Calculated properties

HSE (33% exact exchange) defect energies in mass action run on SnSe:Na (N_Na = 10^19.55 cm⁻³, T_growth = 575 °C, anion share = 1) (remark: in holes, at the solubility limit) finished: log₁₀ of the upper limit on doping in cm⁻³ = 19.84
r²SCAN with broken-symmetry determinants run on NV⁻ centre with a double Ge cap and back-site C in 3C-SiC strained by (−2, −2, −0.5)% finished: energy of the S = 0 state relative to the S = 1 state = 0.11 eV
r²SCAN+rVV10 run on tetragonal BiLa4 [I4/m, no. 87], (121) face finished: workfunction = 3.2 eV
DFT-r2SCAN run on tetragonal ditantalum silicide (Ta2Si) [I4/mcm, no. 140], (112) face finished: surface energy σ = 2.7 J/m²